Simulation summary

Rh3Cu (R-3m), (11-20) surface, 6.7 Å film; DFT-r2SCAN; DOS within ~0.2 eV of EF: 1.472 states/eV per atom
Sc₄Ir₂Si, (0001) thin film, about 15 Å thick (on the ordered crystal's own axes), with Ti for the outermost Sc; DFT-HSE06; DOS within ~0.2 eV of EF: 0.210 states/eV per atom; spin polarisation near the Fermi level: -95.57 %; largest on-site spin moment: 0.852 Bohr magnetons
(010)-oriented Ti₂NbMo₃ surface (Amm2), 4.4 Å film; DFT-HSE06 (remark: doubtful); DOS within ~0.2 eV of EF: 0.953 states/eV per atom
(112̄0)-oriented HfZr₂NbN₄ surface (R3m), 4.8 Å film; r²SCAN+SOC; DOS within ~0.2 eV of EF: 0.487 states/eV per atom